We ran TASK on an As dangling bond (back-bonded to two Ga and one In) near the Al2O3/In0.5Ga0.5As(110) interface (1.0 Å deep in In0.5Ga0.5As from interface 2, the bottom (110) face of In0.5Ga0.5As in contact with Al2O3) (remark: one site in one model; shallow levels aren't counted) and found that its charge state with the lowest formation energy at every Fermi level in the In0.5Ga0.5As gap is -1 e.